Calculated properties

With LDA, we obtain for a neutral Ba vacancy in Ba2TiTaO6 (Fm-3m) (40-atom cell) a N(E) within ~0.4 eV of E_F of 0.186 states/eV per atom.
Calculations on the (010) surface plane of Y4AlSe2 (Cmcm, orthorhombic) (film thickness 13.2 Å) with r2SCAN+SOC yield a work function φ of 2.98 eV.
With PBEsol, we obtain for Ti5WCo4 (P4/mmm) a N(E) within ~0.2 eV of E_F of 1.034 states/eV per atom.
Calculations on the (010) surface plane of SrSn2Te3 (Immm, orthorhombic) (film thickness 9.6 Å) with r2SCAN yield a computed minimum direct band gap of 1.056 eV.
With PBEsol, we obtain for a Sn atom occupying an As lattice site (site 1 of 2) in InGa5P3As3 (Pmm2, orthorhombic) (1 of 6 replaced) a substitution energy E_sub of 1.48 eV.
With r2SCAN, we obtain for the (110) surface of CsPSSe2 (Immm) (17.0 Å film) an E_vac − E_VBM of 5.06 eV.
Calculations on a neutral Cu interstitial defect in ordered AlP0.2As0.4Sb0.4 (R3m, rhombohedral) (calculated in a cell of 40 atoms) with r2SCAN (remark: doubtful: the moment doesn't fit the electron count, so bands are partly filled on this k-mesh) yield a net spin magnetisation per cell of 0.556 μ_B and a max. atomic spin moment m_s of 0.060 μ_B.
Calculations on ordered ScFe2Si0.5Ge0.5C (Amm2, orthorhombic) with SevenNet-l3i5 (machine-learned potential) yield a bulk elastic modulus of 147 GPa.
Calculations on a neutral native Ti interstitial in MnTiF6 (R-3, rhombohedral) (32-atom supercell, referenced to the pure elements) with r2SCAN yield an energy of formation of -0.36 eV.
With r2SCAN, we obtain for Hf2ZrVMn2Si4 (Cm, monoclinic) an isotropic aggregate V_S of 3.562 km/s and a Debye temperature from elastic constants of 475.4 K.
With MS-B86bl, we obtain for a neutral Mo-on-Al antisite (site 5 of 5) in Mo2NiAl9 (P1) (36-atom cell, from the pure elements) (remark: doubtful: it includes the strain energy of another functional's geometry) an energy of formation of 0.62 eV.
Calculations on a neutral Zr monovacancy in Mg3Zr (P63/mmc, hexagonal) (calculated in a cell of 24 atoms) with BEEF-vdW yield a N(E) within ~0.4 eV of E_F of 0.741 states/eV per atom.
With LDA, we obtain for Cu2PdGeSe4 (I-42m) a N(E) within ~0.4 eV of E_F of 0.562 states/eV per atom.
Calculations on a neutral S monovacancy (site 1 of 4) in Ti2TaMoS8 (Imm2, orthorhombic) (calculated in a cell of 24 atoms) with rev-vdW-DF2 yield a N(E) within ~0.4 eV of E_F of 0.469 states/eV per atom.
Calculations on the (100) surface plane of Co3B (Pnma, orthorhombic) (film thickness 5.1 Å) with PBEsol yield a magnetic moment per atom of 0.93 μB/atom.
With r2SCAN+D3(BJ)+SOC, we obtain for a Hf atom occupying a Sc lattice site in Sc4Rh7Ge6 (Im-3m, cubic) (1 of 8 replaced) a N(E) within ~0.4 eV of E_F of 0.395 states/eV per atom.
With PET-OMat-S (machine-learned potential), we obtain for a Bi atom occupying a Ta lattice site (site 1 of 4) in Ta5Nb2MoC8 (C2/m, monoclinic) (1 of 10 replaced) a substitution energy E_sub of 7.67 eV.
With r2SCAN, we obtain for the (11-20) surface of Ba2NiZn (R3m) (8.7 Å film) a mean nearest-neighbour distance of 2.744 Å, a slab thickness between the outermost nuclei of 6.801 Å and a shortest interatomic distance d_min of 2.347 Å.
Calculations on the (100) surface plane of Co2PtNi (I4/mmm, tetragonal) (film thickness 3.6 Å) with r2SCAN yield a work function φ of 4.86 eV.
With r2SCAN, we obtain for a W atom occupying a Ca lattice site in cubic antiperovskite Ca3GeO (Pm-3m, cubic) (1 of 24 replaced) (remark: doubtful) a substitution energy E_sub of 5.37 eV.
With HSE06, we obtain for a neutral Pd monovacancy (12-fold site) in Pd6Cu2Ge (P-62m, hexagonal) (27-atom supercell, referenced to the pure elements) (remark: doubtful: it includes the strain energy of another functional's geometry) an energy of formation of 1.49 eV.
Calculations on the (100) surface of KCO2H (Cmcm) (5.8 Å film) with r2SCAN yield a surface energy σ of 0.31 J m⁻².
Calculations on a Zn atom occupying a Ga lattice site in GaBPAs (R3m, rhombohedral) (biaxially strained by -1.2% in the ordered crystal's own (0001) plane, 1 out of 7) with BEEF-vdW (remark: doubtful) yield a substitution energy E_sub of 0.38 eV.
Calculations on Ni substituting for Mn in VCr2Mn (I4/mmm) (1 in 8) with r2SCAN+rVV10 (remark: doubtful: the cells may be in different spin or electronic states, so their differences needn't come from the stated change) yield a N(E) within ~0.4 eV of E_F of 0.388 states/eV per atom, a spin polarization P close to the Fermi level of 13.63 %, a net spin magnetisation per cell of 0.724 μ_B and a max. atomic spin moment m_s of 2.987 μ_B.